First-principles data

Within DFT (PBE), trigonal TaNb$_{2}$C$_{3}$ (space group P$\bar{3}$m1) is found to have a lattice constant a of 3.168 Å and a lattice constant c of 7.752 Å. The (111) surface of MnCo3 (space group Pm-3m) (3.9 Å film) was studied in DFT (PBEsol) (remark: doubtful), where its surface energy equals 2.80 J/m2. rhombohedral NaMoO$_{3}$ (space group R$\bar{3}$c) was studied in PET-MAD-S 1.6 (machine-learned potential), where its volume equals 11.4 Å³/atom. rhombohedral Fe$_{2}$Ni$_{2}$AsP (11$\bar{2}$0) (space group R$\bar{3}$m) (7.4 Å thick film) was studied in DFT (PBEsol), where its mean distance to the nearest neighbour equals 2.225 Å, its distance between the film's outermost nuclei equals 6.312 Å and its shortest distance between two atoms equals 2.163 Å. A sheet of BP (space group Fmm2) (5 layers) was studied in DFT-LDA, where its electron affinity equals 4.82 eV. A (001) thin film of magnesium monosulfide (MgS) (thickness ≈ 10 Å) was studied in r2SCAN meta-GGA, where its ionization potential equals 5.81 eV. Within DFT (PBEsol), YBiSe2 (space group P4/mmm) is found to have a volume of 25.9 Å³/atom. tetragonal Y$_{4}$P$_{2}$SeS$_{2}$ (space group P$\bar{4}$2m) was studied in DFT (PBE), where its formation energy equals -1.33 eV/atom. A (111) film of La3Mg (about 12 Å thick, with Y for the outermost La) was studied in DFT (PBEsol), where its work function equals 3.29 eV. orthorhombic CaMgScGe$_{2}$ (space group Cmmm) was studied in PET-OMat-S (machine-learned potential), where its formation energy equals -0.59 eV/atom. A Te dopant on a P site in orthorhombic aluminum monophosphide (AlP) (space group Imm2) (biaxial ε$_{∥}$ = +0.8% on (110), doping level 1/16) was studied in PET-OMat-S (machine-learned potential), where its substitution energy equals 0.83 eV. A two-dimensional (2D) nanosheet of rhombohedral InSbSe$_{3}$ (space group R3m) (2L) was studied in vdW-DF-cx (remark: doubtful), where its electron affinity equals 4.58 eV. Within PET-OMAD-S (machine-learned potential), a Ti dopant on a Hf site in rhombohedral tetratantalum hafnium pentacarbide (HfTa$_{4}$C$_{5}$) (space group R$\bar{3}$m) (1 out of 4) is found to have a substitution energy of 0.22 eV. The (100) surface of Ru3Rh4 (space group C2/m) (8.9 Å film) was studied in DFT (PBE), where its density of states within about 0.2 eV of the Fermi level equals 1.403 states/eV per atom. Within DFT (PBEsol), a Ti dopant on a Hf site in MgCu2-type HfMo$_{2}$ (1 out of 8) is found to have a lattice constant a of 7.471 Å, a mean distance from the doped site to its 16 nearest neighbours of 3.120 Å and a change in volume per atom of -0.725 %. The (001) surface of tetragonal WSi2 (space group I4/mmm) (3.9 Å film) was studied in PET-OMat-S (machine-learned potential), where its surface energy equals 2.29 J/m2. Within DFT-LDA, a two-dimensional (2D) nanosheet of monoclinic Bi$_{2}$InSbTe$_{6}$ (space group Cm) (2L) (remark: doubtful) is found to have an ionization potential of 5.14 eV. Within AM05, orthorhombic PdAg$_{2}$ (001) (space group Immm) (13.0 Å thick film) (remark: doubtful: it includes the strain energy of another functional's geometry) is found to have a surface energy of 1.20 J/m2. Within DFT (PBE), a N dopant on a C site (site 1 of 5) in trigonal carborundum (SiC) (space group P3m1) (1 out of 20) (remark: doubtful: it includes the strain energy of another functional's geometry) is found to have a substitution energy of 0.01 eV. Within DFT (PBEsol), a neutral Sb-on-Ga antisite defect in monoclinic GaAl$_{4}$Sb$_{5}$ (space group Cm) (50-site supercell) (remark: doubtful) is found to have a calculated widest gap near the Fermi level of 0.450 eV. As measured, Al0.8Ga0.2Sb (alloy, F-43m) has a band gap of 1.49 eV (300 K, cast ingot, p-type 8.6e17 to 2.8e18 cm-3, optical). Within DFT (PBE), a vanadium dopant on a Si site (next to 2 Si and 2 Sn) in orthorhombic Si$_{2}$GeSn (space group Pmm2) (doped at 1 in 16, biaxially strained by -2.4% in the (001) plane (tetragonal {001})) is found to have a lattice constant a of 3.997 Å, a lattice constant b of 4.023 Å, a lattice constant c of 6.026 Å, a mean distance from the doped site to its 4 nearest neighbours of 2.543 Å and a change in volume per atom of 0.950 %. luzonite AlGa3As4 (space group P-43m) was studied in DFT (PBE), where its calculated band gap equals 0.53 eV. When Ga0.75Al0.25As (alloy, F-43m) is measured, the band gap is 1.81 eV (film, 300 K, direct, reflectivity). trigonal AlWCN (11$\bar{2}$0) (space group P3m1) (6.2 Å thick film) was studied in DFT (PBE), where its mean distance to the nearest neighbour equals 1.924 Å, its distance between the film's outermost nuclei equals 4.929 Å and its shortest distance between two atoms equals 1.835 Å. Within r2SCAN+D3(BJ)-ATM, a two-dimensional (2D) nanosheet of monoclinic Sn$_{2}$S$_{3}$Se (space group Cm) (layer count 1) (remark: doubtful) is found to have an ionization potential of 6.59 eV. Within DFT (PBEsol), Cl substituting for S in Pt2SSe2Te (space group Cm) (1 in 6) is found to have a lattice constant a of 11.92 Å, a lattice constant b of 3.790 Å, a lattice constant c of 6.538 Å, a mean distance from the doped site to its 3 nearest neighbours of 2.610 Å and a change in volume per atom of 0.756 %. Within DFT-LDA, Hf2GeSi3N8 (space group Cm) is found to have a volume of 10.2 Å³/atom. cubic FeW$_{3}$ (110) (space group Fm$\bar{3}$m) (4.4 Å thick film) was studied in DFT (PBEsol), where its mean distance to the nearest neighbour equals 2.478 Å, its distance between the film's outermost nuclei equals 2.243 Å and its shortest distance between two atoms equals 2.457 Å. A Se dopant on a Br site in cubic CsK$_{3}$Br$_{4}$ (space group Im$\bar{3}$m) (6.25% Se doping) was studied in DFT (PBE), where its calculated widest gap near the Fermi level equals 2.855 eV and its calculated gap between filled and empty levels equals 0.280 eV. Within DFT (PBEsol), a Sb dopant on a Ge site in a sheet of GeCrTe$_{3}$ (1 out of 6) is found to have a substitution energy of 0.32 eV. monoclinic LuZrPt$_{4}$ (space group C2/m) was studied in DFT (PBE), where its formation energy equals -0.94 eV/atom. Within SevenNet-l3i5 (machine-learned potential), rhombohedral ScAlInGaO$_{6}$ (space group R3) is found to have an elastic Debye temperature of 583.9 K. orthorhombic WGeSi (100) (space group Cmcm) (9.2 Å thick film) was studied in WC (remark: doubtful: it includes the strain energy of another functional's geometry), where its surface energy equals 2.12 J/m2.